When Rh2MoO6 [P4_2/mnm, #136] is calculated with r²SCAN, the formation energy is -1.4 eV/atom.